Q: What does r²SCAN give for the (100) surface of LaAuN in P4/nmm (5.5 Å film)?
A: The specific surface energy is 1.45 J/m2.

Q: What does HSE06 give for the (110) tetragonal Ag8 Sb1 surface in I4/mmm (12.3 Å thick layer) (remark: doubtful: it includes the strain energy of another functional's geometry)?
A: The specific surface energy is 0.93 J/m2.